Task: estimate the r²SCAN, from the Fermi surface result for YPtSi (Pnma).
Answer: mean plasma frequency 4.03 eV